Computed values

With r2SCAN with HSE06 band edges, we obtain for Sb on Sn's site in Cu2MgSnSe4 [I-4] (in the growth that favours it most) a formation energy for E_F in the middle of the band gap of 0.70 eV. With DFT (r2SCAN), we obtain for the (110) surface of Hf13S24 [P-1] (ending in 12 S over 12 Hf) a work function φ of 5.08 eV. With DFT (r2SCAN), we obtain for an orthorhombic zinc silicon nitride(110) slab (top layer ZnN, then Zn) a specific surface energy of 2.74 J/m^2. Calculations on the point defect V_Cu[0] in Cu2NbPd9 [P4/mmm] (Cu-rich chemical potentials) with DFT (r2SCAN) yield an energy of formation of 1.33 eV. With DFT (r2SCAN), we obtain for a random alloy of Cu2CdSiSe3S [Pmn21] a heat of mixing of 4.6 meV/atom, an interaction parameter Ω of 0.049 eV per shared site, a mass density of 5.17 g/cm3 and a (V − V_Vegard)/V_Vegard of -0.1 %. With DFT (r2SCAN), we obtain for an AlNdNi(11-20) slab [P-62m] (top layer 2 Al, then 3 Ni and, on the other side, top layer Al, then 2 Nd) an averaged surface energy E_surf of 1.28 J/m^2 and a mean tensile surface stress τ (in-plane average) of 1.0 N/m. With r2SCAN+U, we obtain for MgV4O10 [P-1] a calculated minimum direct band gap of 1.24 eV. With r2SCAN with HSE06 band edges, we obtain for the point defect Nb_Si in ordered BeSiAs0.5P1.5 [C2] an E(+1/0) - E_VBM of 0.64 eV, a donor ionization energy (+1/0) of 1.04 eV, an acceptor ionization energy (0/-1) of 1.46 eV and an E_CBM - E(0/-1) of 0.22 eV. With DFT (r2SCAN), we obtain for the (20-1) surface of WAs2 [C2/m] (ending in As over As and W) an isotropic surface stress f (tensile positive) of 3.1 N/m. Calculations on the point defect Zr_Sc in FO3ScTe [Pnna] (growth environment most conducive to this defect, lattice site 4c (0.25, 0, 0.18)) with r2SCAN with HSE06 band edges yield a formation energy E_f of the defect with charge +1 for a Fermi level at the top of the valence band of -2.00 eV, a formation energy E_f of the defect with charge 0 for a Fermi level at the top of the valence band of 1.26 eV and a formation energy E_f of the defect with charge -1 for a Fermi level at the top of the valence band of 5.00 eV. With DFT (r2SCAN), we obtain for a randomly mixed alloy of MoxW1−xB (x = 0.5) [Cmcm] a heat of mixing of -6.8 meV/atom, an interaction parameter Ω of -0.054 eV per shared site, a mass density of 12.12 g/cm3 and a (V − V_Vegard)/V_Vegard of 0.0 %. Calculations on Ti on Al's site in SrAl2O4 [P21] (site 2a at 0.27 0.65 0.2) with r2SCAN with HSE06 band edges yield a number of singly occupied orbitals in the +1 charge state of 0.00 and a number of singly occupied orbitals in the 0 charge state of 1.